[r²SCAN] NiPt4Al (Cmmm): site moments (Ni) = 0.92 μB
[r²SCAN+rVV10] Ca2Eu2BiAsO (I4mm): site moments (Bi) = -0.06 μB, site moments (As) = -0.07 μB
[r²SCAN] inverse Heusler Fe2RhSi: site moments (Rh) = 0.36 μB, site moments (Si) = -0.06 μB
[r²SCAN+U] CuMnFeO4 (P4_122): site moments (Cu) = 0.18 μB, site moments (Mn) = -2.81 μB, site moments (Fe) = 3.96 μB
[r²SCAN+U+rVV10] Ca5MnCl12 (C2/m): site moments (Mn) = 4.53 μB
[r²SCAN] Ni4Rh3Ir (C2/m): site moments (Ir) = 0.81 μB
[r²SCAN+U] NiCo2Mn3(PO4)6 (P1): site moments (Ni) = -1.71 μB
[r²SCAN+U] Li4Co3Mn(PO4)4 (Pm): site moments (Mn) = 4.22 μB
[r²SCAN] NiRhPtGa (I-4m2): site moments (Ni) = 0.99 μB, site moments (Rh) = 0.41 μB, site moments (Pt) = 0.17 μB
[r²SCAN] Fe3Ni2 (Immm): site moments (Ni) = 0.84 μB; vs measured: Fe0.6Ni0.4 (alloy, Fm-3m): ordered moment = 0.83 μB (polycrystal, for Ni, 298 K, disordered, neutron scattering)
[r²SCAN] EuSeO4 (Cmcm): site moments (Eu) = 6.72 μB
[r²SCAN] Ba4RhIn (C2/c): site moments (In) = -0.15 μB
[r²SCAN] Ca6Sn2P (P-62m): site moments (Sn) = -0.07 μB
[r²SCAN] HfMnP (Pnma): site moments (Hf) = -0.15 μB, site moments (Mn) = 2.35 μB, site moments (P) = -0.03 μB
[r²SCAN] Ti2VCo3 (P-3m1): site moments (Ti) = -0.30 μB, site moments (V) = 1.06 μB
[r²SCAN] NaCu(CO3)2 (R-3): site moments (Cu) = 1.01 μB, site moments (O) = 0.12 μB
[r²SCAN] Ti9Cr4Fe (P6_3/mmc): site moments (Fe) = 0.98 μB
[r²SCAN] Sc3Np(BO3)4 (C2): site moments (Np) = 3.52 μB
[r²SCAN] MnNi12Sn3 (P4/mmm): site moments (Mn) = 3.60 μB
[r²SCAN+rVV10] RbPuGeS4 (P-1): site moments (Pu) = 4.77 μB
[r²SCAN] KLi4Cu3F12 (Im-3): site moments (Cu) = 0.52 μB, site moments (F) = 0.04 μB
[r²SCAN] Sc2TiCo5Si2 (P4/mbm): site moments (Sc) = -0.21 μB, site moments (Ti) = -0.34 μB, site moments (Si) = -0.04 μB
[r²SCAN] MnCo4 (I4/m): site moments (Mn) = 3.42 μB, site moments (Co) = 1.92 μB
[r²SCAN] YFeGa (C2/m): site moments (Y) = -0.14 μB, site moments (Fe) = 2.27 μB, site moments (Ga) = -0.04 μB
[r²SCAN] Ti2MnFe3 (R-3m): site moments (Ti) = -1.12 μB, site moments (Mn) = 2.80 μB, site moments (Fe) = 2.44 μB
[r²SCAN] Co6RhIr (P-6m2): site moments (Rh) = 0.90 μB, site moments (Ir) = 0.75 μB
[r²SCAN] Mg14ZrAl (P-6m2): site moments (Zr) = 0.20 μB
[r²SCAN] YAg2F6 (C2/m): site moments (Ag) = 0.32 μB
[r²SCAN] Na2Cu(NO3)4 (P2_1/c): site moments (Cu) = 0.66 μB
[r²SCAN] FeCo4Zn (Cmmm): site moments (Fe) = 2.98 μB, site moments (Zn) = -0.07 μB
[r²SCAN+U] Ba2FePtO6 (Fm-3m): site moments (Fe) = 3.93 μB, site moments (Pt) = 0.42 μB, site moments (O) = 0.20 μB
[r²SCAN] MnNiCu2 (I-4m2): site moments (Mn) = 3.73 μB, site moments (Ni) = 0.50 μB